Computed values

CrCo$_{2}$Se$_{4}$ [P$\bar{4}$2m, No. 111] | rVV10 (remark: without LO-TO splitting) | highest phonon wavenumber at q = 0 (without LO–TO splitting) 361 cm^-1